First-principles data

free-standing HfO2 slab (parent phase: polar orthorhombic Pca21, orientation: (001), cation layers: 6), c is the polar axis, NH on O sites at 2 per 26 Å² on each surface, faces assigned from the as-cleaved polarization by HSE06 on r2SCAN+rVV10 geometries (remark: not checked against measurements; the film left that phase as it relaxed, and what it became depends on the search; rough, as the bare film leaves this phase) -> substitution energy relative to the clean slab, per O replaced by NH, with NH3 as reactant and H2O as by-product (negative if exothermic) 0.991 eV
free-standing ZrO2 slab (parent phase: polar orthorhombic Pca21, orientation: (011), cation layers: 8), P_s along c, 1 × (NH2⁻ on the + face, H⁺ on the − face) adsorbed per cell of area 38 Å² by one-shot HSE06 on r2SCAN+rVV10 orbitals and geometries (remark: not checked against measurements; rough, as the bare film leaves this phase) -> NH3 adsorption energy per pair of charges placed on the faces, relative to the clean slab (negative if exothermic) 0.099 eV
free-standing Hf0.5Zr0.5O2 slab (parent phase: polar orthorhombic Pca21, orientation: (001), cation layers: 6), [001] polar axis, alternating Hf/Zr cation planes, OH⁻ adsorption on the positive face and H⁺ adsorption on the negative face, 2 of each per 53 Å² (1×2) cell by PBEsol on r2SCAN+rVV10 geometries (remark: not checked against measurements; rough, as the bare film leaves this phase) -> H2O adsorption energy per pair of charges placed on the faces, relative to the clean slab (negative if exothermic) -1.418 eV